At the r²SCAN level, AsGe4Th5 (I4/m, No. 87) shows a band centre from the Fermi level (filled shells, Ge 4p) of -1.71 eV, an electrons per atom (filled shells, As 4s) of 1.5, a band centre from the Fermi level (filled shells, As 4s) of -10.75 eV, an electrons per atom (filled shells, As 4p) of 3.7 and a band centre from the Fermi level (filled shells, As 4p) of -2.86 eV.
According to HSE, cesium silver rhodium bromide (Cs2AgRhBr6) (Fm-3m, No. 225) has a calculated band gap of 1.5 eV.
According to r²SCAN, Ti4Sn2N (I4/mmm) has a permittivity at 633 nm (ε1) of 2.8 and a permittivity at 633 nm (ε2) of 17.
At the r²SCAN level, K4Mg2PbSn (Amm2) shows a r2SCAN gap without the coupling of 0.25 eV.
At the r2SCAN+U shifted to the HSE06 gap level, cesium actinium molybdenum oxide (CsAcMo2O7) (P4/mmm, No. 123) shows a refractive index at long wavelengths of 2.21, an electronic permittivity of 4.88, a refractive index at 589 nm of 2.35, a birefringence at long wavelengths of 0.040, a birefringence at 589 nm of 0.025 and an onset of direct absorption at 1 per μm of 2.33 eV.
At the r²SCAN level, intermetallic HfNiCuAl (P63mc, No. 186) shows a formation energy of -0.5 eV per atom.
At the r2SCAN+rVV10 level, GeHfSe3 (Pnma, No. 62) shows a volume of 26 Å³ per atom.
According to r²SCAN, potassium thallium iridium fluoride (KTlIrF6) (P-31c, No. 163) has a formation energy of -2.1 eV per atom.